Ga3B3N5As (space group Cm, no. 8) (uniaxial strain ∥ [100]: +2.4%) was studied in DFT-PBE (remark: doubtful: the gap is so narrow that the bands may be inverted), where its hole conductivity effective mass (directional harmonic mean) equals 0.385 m₀.
quartz (silicon(IV) oxide) (space group P3_121, no. 152) was studied in r2SCAN+rVV10 (remark: doubtful), where its hole conductivity effective mass (directional harmonic mean) equals 3.485 m₀.
Ge2Bi2Te5 (space group Cm, no. 8) (-1% isotropic strain within the (100) plane) was studied in DFT-PBE (remark: doubtful: the gap is so narrow that the bands may be inverted), where its hole conductivity effective mass (directional harmonic mean) equals 0.253 m₀.
Within DFT-PBE, Ga4AlP5 (space group Imm2) (-3.6% biaxial strain in the (001) plane) is found to have a hole conductivity effective mass (directional harmonic mean) of 0.237 m₀, an E_strained − E_unstrained of 24.55 meV atom⁻¹ and an average in-plane stress (tensile positive) of -5.377 GPa.
Within DFT (LDA), Cu2AlGaO4 (space group P-3m1, no. 164) (remark: doubtful) is found to have a hole conductivity effective mass (directional harmonic mean) of 3.624 m₀.
Within DFT (LDA), NaBiF4 (sodium bismuth tetrafluoride) (space group R-3m, no. 166) (remark: doubtful) is found to have a hole conductivity effective mass (directional harmonic mean) of 3.716 m₀.
Within DFT-PBEsol, CsNbO3 (cesium metaniobate) (space group R3m, no. 160) is found to have a hole conductivity effective mass (directional harmonic mean) of 2.252 m₀.
PbCaTi2O6 (space group P4/mmm) was studied in DFT-PBE (remark: doubtful), where its hole conductivity effective mass (directional harmonic mean) equals 1.441 m₀.
Within PBEsol+D3(BJ), WMoTe4 (space group P-6m2, no. 187) is found to have a hole conductivity effective mass (directional harmonic mean) of 5.597 m₀, a G_VRH of 54.51 GPa, an aggregate Young's modulus Y (VRH) of 127.8 GPa, a c11 of 161.4 GPa and a c12 of 30.79 GPa.
Within SCAN, Hf3ZrO8 (space group P1, no. 1) is found to have a hole conductivity effective mass (directional harmonic mean) of 1.883 m₀.
As measured, ScAlO3 (perovskite, Pnma) has a shear modulus of 140 GPa (isotropic aggregate value). Within DFT-r2SCAN, ScAlO3 (scandium orthoaluminate) (space group R3c, no. 161) is found to have a hole conductivity effective mass (directional harmonic mean) of 1.115 m₀, a G_VRH of 109.9 GPa, an aggregate Young's modulus Y (VRH) of 277.7 GPa, a c11 of 402.8 GPa and a c12 of 181.5 GPa.
Pb5STe4 (space group R3m, no. 160) was studied in SCAN, where its hole conductivity effective mass (directional harmonic mean) equals 0.745 m₀.
Within DFT-r2SCAN, W3MoS8 (space group Imm2, no. 44) (ε_biax = +2% in the (010) plane, all other strains zero) is found to have a hole conductivity effective mass (directional harmonic mean) of 0.587 m₀.
TlSbO3 (space group R-3) was studied in LAK, where its hole conductivity effective mass (directional harmonic mean) equals 0.855 m₀.
rhombohedral KNbO3 (space group R3m) (+1% uniaxial strain along [11-20]) was studied in DFT-PBEsol (remark: doubtful), where its hole conductivity effective mass (directional harmonic mean) equals 1.512 m₀.
Within rev-vdW-DF2, Mg4GeSiO8 (space group P3m1) is found to have a hole conductivity effective mass (directional harmonic mean) of 2.776 m₀.